a shorted capacitor of polar (Pca21) HfO2 (001) between Ti-ended TiN(111) electrodes, 8 cation planes thick, rock-salt TiN strained to fit the film, abrupt single-domain model, polarization counted from cubic fluorite, with 1/2 O added and 1/2 H added for each outermost cation at its top interface, at the top electrode; spin-polarized r2SCAN+rVV10 on geometries relaxed without spin (remark: the same calculation in r2SCAN+rVV10 missed its lab check; includes any change in the interface's bonding); electron barrier change ΔΦn upon polarization switching (away from the electrode minus toward it) -0.01 eV
(001)-oriented polar orthorhombic Hf0.5Zr0.5O2 (space group Pca2_1) between short-circuited (110)-oriented molybdenum electrodes, 8 cation planes thick, ordered alloy, bcc Mo strained to fit the film, abrupt single-domain model, polarization counted from cubic fluorite, with Mg in place of all the outermost cations and 1 O removed for each outermost cation at its top interface, at the bottom electrode; r2SCAN+rVV10 (remark: this method missed its lab check; includes any change in the interface's bonding); electron barrier change ΔΦn upon polarization switching (away from the electrode minus toward it) 0.30 eV; effective screening length of the metal–ferroelectric interface 0.026 Å
(111)-oriented polar orthorhombic Hf0.5Zr0.5O2 (space group Pca2_1) between short-circuited (0001)-oriented ruthenium electrodes, 6 cation planes thick, ordered alloy, hcp Ru strained to fit the film, abrupt single-domain model, polarization counted from cubic fluorite, with W in place of the metal of the electrode's first plane at its top interface, at the top electrode; PBEsol with a finer k-mesh on r2SCAN+rVV10 geometries (remark: the same calculation in r2SCAN+rVV10 missed its lab check; includes any change in the interface's bonding); electron barrier change ΔΦn upon polarization switching (away from the electrode minus toward it) 0.26 eV
(001)-oriented polar orthorhombic Hf0.5Zr0.5O2 (space group Pca2_1) between short-circuited (110)-oriented tungsten electrodes, 8 cation planes thick, ordered alloy, bcc W strained to fit the film, abrupt single-domain model, polarization counted from cubic fluorite, with Ti in place of all the outermost cations at its top interface, at the top electrode; TASK on r2SCAN+rVV10 geometries (remark: the same calculation in r2SCAN+rVV10 missed its lab check; includes any change in the interface's bonding); electron barrier change ΔΦn upon polarization switching (away from the electrode minus toward it) -0.43 eV
polar Pca2_1 Hf0.5Zr0.5O2(001) slab between the Ta faces of two TaN(111) electrodes shorted together, 8 cation planes thick, ordered alloy, rock-salt TaN strained to fit the film, abrupt single-domain model, polarization counted from cubic fluorite, with 1/2 H added for each outermost cation at its top interface, at the bottom electrode; PBEsol on r2SCAN+rVV10 geometries (remark: the same calculation in r2SCAN+rVV10 missed its lab check; an electrode reconstructed; includes any change in the interface's bonding); electron barrier change ΔΦn upon polarization switching (away from the electrode minus toward it) -0.74 eV
short-circuited Pt(111)/wurtzite AlN(0001)/Pt(111) capacitor, 8 cation planes thick, fcc Pt strained to fit the film, abrupt single-domain model, with 1/3 N added for each outermost cation at its top interface, at the top electrode; RPBE on r2SCAN+rVV10 geometries (remark: the same calculation in r2SCAN+rVV10 missed its lab check; an electrode reconstructed; includes any change in the interface's bonding); electron barrier change ΔΦn upon polarization switching (away from the electrode minus toward it) -0.41 eV
tetragonal (P4mm) PbTiO3(001) sandwiched between RuO2-terminated SrRuO3(001) electrodes under short-circuit conditions, 17 cation planes thick, ending in PbO, cubic perovskite SrRuO3 strained to fit the film, abrupt single-domain model, with Ca in place of all the outermost cations at its top interface, at the top electrode; PBEsol on r2SCAN+rVV10 geometries (remark: the same calculation in r2SCAN+rVV10 missed its lab check; sensitive to spin; a band edge is near the Fermi level in r2SCAN+rVV10, so carriers may spill into the film; includes any change in the interface's bonding); electron barrier change ΔΦn upon polarization switching (away from the electrode minus toward it) 1.32 eV
polar Pca2_1 ZrO2(001) slab between the Ti faces of two TiN(111) electrodes shorted together, 8 cation planes thick, rock-salt TiN strained to fit the film, abrupt single-domain model, polarization counted from cubic fluorite, with 1/2 O added and 1/2 H added for each outermost cation at its top interface, at the top electrode; spin-polarized r2SCAN+rVV10 on geometries relaxed without spin (remark: the same calculation in r2SCAN+rVV10 missed its lab check; a band edge is near the Fermi level in r2SCAN+rVV10, so carriers may spill into the film; electrons in the film probably pin an interface's barrier; includes any change in the interface's bonding); electron barrier change ΔΦn upon polarization switching (away from the electrode minus toward it) 0.14 eV
ferroelectric orthorhombic (Pca2_1) Hf0.5Zr0.5O2(111) sandwiched between short-circuited Ir(111) electrodes, 6 cation planes thick, ordered alloy, fcc Ir strained to fit the film, abrupt single-domain model, polarization counted from cubic fluorite, with 1 O removed for each outermost cation at its top interface, at the bottom electrode; PBEsol on r2SCAN+rVV10 geometries (remark: the same calculation in r2SCAN+rVV10 missed its lab check; includes any change in the interface's bonding); electron barrier change ΔΦn upon polarization switching (away from the electrode minus toward it) -0.17 eV
a shorted capacitor of wurtzite Al0.67Sc0.33N (0001) between Ru(0001) electrodes, 8 cation planes thick, ordered alloy with zigzag chains of the rarer cation, hcp Ru strained to fit the film, abrupt single-domain model, with 2/3 N added for each outermost cation at its top interface, at the bottom electrode; TASK on r2SCAN+rVV10 geometries (remark: the same calculation in r2SCAN+rVV10 missed its lab check; includes any change in the interface's bonding); electron barrier change ΔΦn upon polarization switching (away from the electrode minus toward it) -0.20 eV
shorted capacitor of polar (Pca21) Hf0.5Zr0.5O2 (001) on Ti-ended TiN(111) and under Al(111), 8 cation planes thick, ordered alloy, rock-salt TiN and fcc Al strained to fit the film, abrupt single-domain model, polarization counted from cubic fluorite, at the bottom electrode; PBEsol with a finer k-mesh on r2SCAN+rVV10 geometries (remark: the same calculation in r2SCAN+rVV10 missed its lab check; the top electrode is strained by up to 6.9%; an electrode reconstructed; includes any change in the interface's bonding); electron barrier change ΔΦn upon polarization switching (away from the electrode minus toward it) 0.56 eV
polar Pca2_1 Hf0.5Zr0.5O2(001) slab between the Ti faces of two TiC(111) electrodes shorted together, thickness: 8 cation planes, alloy: ordered, electrodes: TiC (B1) strained to the film, model: abrupt single-domain, P reference: cubic fluorite; RPBE on r2SCAN+rVV10 geometries (remark: the same calculation in r2SCAN+rVV10 missed its lab check; includes any change in the interface's bonding); electron barrier change ΔΦn upon polarization switching (away from the electrode minus toward it) 0.43 eV
a shorted capacitor of wurtzite Al0.67Sc0.33N (0001) between Pt(111) electrodes, 8 cation planes thick, ordered alloy with zigzag chains of the rarer cation, fcc Pt strained to fit the film, abrupt single-domain model, with Ta in place of the metal of the electrode's first plane at its top interface, at the bottom electrode; spin-polarized r2SCAN+rVV10 on geometries relaxed without spin (remark: the same calculation in r2SCAN+rVV10 missed its lab check; an electrode reconstructed; includes any change in the interface's bonding); electron barrier change ΔΦn upon polarization switching (away from the electrode minus toward it) -0.40 eV
short-circuited Mo(110)/wurtzite Al0.67Sc0.33N(0001)/Mo(110) capacitor, 8 cation planes thick, ordered alloy with zigzag chains of the rarer cation, bcc Mo strained to fit the film, abrupt single-domain model, with Nb in place of the metal of the electrode's first plane at its top interface, at the top electrode; RPBE on r2SCAN+rVV10 geometries (remark: the same calculation in r2SCAN+rVV10 missed its lab check; includes any change in the interface's bonding); electron barrier change ΔΦn upon polarization switching (away from the electrode minus toward it) -0.63 eV
polar Pca2_1 Hf0.5Zr0.5O2(001) slab between the O faces of two RuO2(100) electrodes shorted together, 8 cation planes thick, ordered alloy, rutile RuO2 strained to fit the film, abrupt single-domain model, polarization counted from cubic fluorite, with 1/2 O added and 1/2 H added for each outermost cation at its top interface, at the top electrode; PBEsol with a finer k-mesh on r2SCAN+rVV10 geometries (remark: the same calculation in r2SCAN+rVV10 missed its lab check; sensitive to spin; includes any change in the interface's bonding); electron barrier change ΔΦn upon polarization switching (away from the electrode minus toward it) -0.02 eV
MFM capacitor at 0 V (ferroelectric: tetragonal P4mm PbZr0.5Ti0.5O3 (001), both electrodes: Ni (001)), 16 cation planes thick, ending in (Zr,Ti)O2 below and PbO above, ordered alloy, fcc Ni strained to fit the film, single domain, at the top electrode; PBEsol with a finer k-mesh on r2SCAN+rVV10 geometries (remark: the same calculation in r2SCAN+rVV10 missed its lab check; an interface reacted; carriers spilled into the film in r2SCAN+rVV10, so barriers and fields reflect a pinned band edge, not the interface; includes any change in the interface's bonding); electron barrier change ΔΦn upon polarization switching (away from the electrode minus toward it) 0.09 eV